Simulation summary

face-centered cubic lithium ((110) biaxial strain, ε = +1.2%) was studied in MEAM (force field), where its elastic strain energy equals 0.498 meV atom⁻¹ and its half-trace of the in-plane stress tensor (compression negative) equals 0.310 GPa.

antifluorite lithium sulfide (Fm-3m) (under +3% shear between [110] and [001]) was studied in PET-OMAD-S (machine-learned potential), where its elastic strain energy equals 1.309 meV atom⁻¹ and its shear stress equals 0.947 GPa.

T2-MgAl$_{2}$C$_{2}$ (P-3m1) ((11-20)-plane biaxial strain: +1.6%, cell clamped out of plane) was studied in PBE+D3(BJ), where its elastic strain energy equals 5.624 meV atom⁻¹ and its half-trace of the in-plane stress tensor (compression negative) equals 5.095 GPa.

GaAlBAs$_{3}$ (P3m1) ((11-20)-plane biaxial strain: +3%, cell clamped out of plane) was studied in PBEsol, where its elastic strain energy equals 21.75 meV atom⁻¹ and its half-trace of the in-plane stress tensor (compression negative) equals 5.472 GPa.

HfPtSi (F-43m) ((111) biaxial strain, ε = -1.5%) was studied in SevenNet-l3i5 (machine-learned potential), where its elastic strain energy equals 4.541 meV atom⁻¹ and its half-trace of the in-plane stress tensor (compression negative) equals -2.557 GPa.

Within rev-vdW-DF2, BN (P-6m2) (+3% biaxial strain in the (0001) plane, other dimensions held) is found to have an elastic strain energy of 49.58 meV atom⁻¹ and a half-trace of the in-plane stress tensor (compression negative) of 27.98 GPa.

bismuth oxyselenide (I4/mmm) ((001) biaxial strain, ε = +2.25%) was studied in PET-OMAD-S (machine-learned potential), where its elastic strain energy equals 13.90 meV atom⁻¹ and its half-trace of the in-plane stress tensor (compression negative) equals 4.786 GPa.

MgZn$_{2}$O$_{3}$ (I-4m2) ((100) biaxial strain, ε = +2%) was studied in PET-MAD-S 1.6 (machine-learned potential), where its elastic strain energy equals 6.681 meV atom⁻¹ and its half-trace of the in-plane stress tensor (compression negative) equals 4.586 GPa.

cubic SrF2 (Fm-3m) (+1.5% biaxial strain in the (110) plane) was studied in PET-OMAD-S (machine-learned potential), where its elastic strain energy equals 2.775 meV atom⁻¹ and its half-trace of the in-plane stress tensor (compression negative) equals 1.802 GPa.

Within PBE+D3(BJ), rock-salt barium sulfide ((001)-plane biaxial strain: +2.4%, cell clamped out of plane) is found to have an elastic strain energy of 12.95 meV atom⁻¹ and a half-trace of the in-plane stress tensor (compression negative) of 2.480 GPa.

Within SevenNet-0 (machine-learned potential), rock-salt titanium nitride ([110] axis strained by -3.6%, remaining dimensions unchanged) is found to have an elastic strain energy of 19.89 meV atom⁻¹ and a uniaxial stress (+ tensile, − compressive) of -19.23 GPa.

tetragonal barium peroxide (I4/mmm) (under +1.5% shear between [110] and [001]) was studied in PET-MAD-S 1.6 (machine-learned potential), where its elastic strain energy equals 0.364 meV atom⁻¹ and its shear stress equals 0.472 GPa.

cuprous oxide (Pn-3m) ((001)-plane biaxial strain: +1%, cell clamped out of plane) was studied in PET-OMAD-S (machine-learned potential), where its elastic strain energy equals 1.897 meV atom⁻¹ and its half-trace of the in-plane stress tensor (compression negative) equals 2.364 GPa.

Within PBEsol, cubic antiperovskite Ca$_{3}$NSb ((111) biaxial strain, ε = -2%) is found to have an elastic strain energy of 8.865 meV atom⁻¹ and a half-trace of the in-plane stress tensor (compression negative) of -3.199 GPa.

GaBAs$_{2}$ (P-4m2) ((001) biaxial strain, ε = +1.2%) was studied in LDA, where its elastic strain energy equals 2.834 meV atom⁻¹ and its half-trace of the in-plane stress tensor (compression negative) equals 2.152 GPa.

Within GFN1-xTB (tight binding), face-centered cubic palladium (under +3.38% shear between [110] and [001]) is found to have an elastic strain energy of 0.770 meV atom⁻¹ and a shear stress of 0.712 GPa.